DFT results

Compound	Space group	System	Method	Result	expt.
FeSi-type RuSi	-	-	r2SCAN+rVV10	E_f -0.7 eV/atom	RuSi (phase not stated): formation enthalpy = -67 kJ/mol (298 K)
Bi3Se2S2	C2/m, monoclinic	-	r2SCAN+rVV10	computed band-gap energy 0.0 eV	-
Zn3InAlO6	R3m	-	derived from AMSET without the carriers' screening of phonons (r2SCAN's bands fitted to HSE06's, with spin-orbit coupling), and from the phonons' Boltzmann equation (r2SCAN)	maximum n-type thermoelectric figure of merit at 900 K (κL scaled from 300 K) 0.0247	-
ZrOTe	P4/nmm, tetragonal	temperature: 900, bands: hse06	Boltzmann transport with scattering in proportion to the density of states (r2SCAN's bands fitted to HSE06's, with spin-orbit coupling)	undoped Seebeck coefficient at 900 K (scattering rate proportional to the DOS) 557 μV/K	-
Ba3Ga3NbSi2O14	P321, trigonal	-	G0W0@r2SCAN, with spin-orbit coupling where it matters, at 300 K	m*_DOS (holes, G0W0) 6.43 mₑ	-
Ca2PN3	Cmce, orthorhombic	-	r2SCAN+U+rVV10	average volume per atom 12 Å^3/atom	-
Pb3TiO5	Pmmn, orthorhombic	-	r2SCAN	shear modulus 23 GPa; E-modulus 59 GPa	-
brezinaite (Cr3S4)	C2/m, monoclinic	-	r2SCAN+DMFT at 600 K with a fixed double counting, paramagnetic, with an assumed rate for phonons	electrical resistivity at 600 K from dynamical mean-field theory 514 μΩ·cm; thermopower at 600 K from DMFT -17.4 μV/K	-
La2Be2GeO7	P-421m	-	HSE06	computed minimum direct energy gap 5.95 eV	-
Mg3Pt12Sb	P4/mmm, tetragonal	-	r2SCAN	bulk modulus B 208 GPa	-
Cu2TcBr6	P21/c, monoclinic	-	r2SCAN	net magnetic moment μ 0.0 μB per atom	-
Ni3Sn	Pmmn	-	linear response in r2SCAN	electron-phonon coupling parameter λel-ph 0.142	-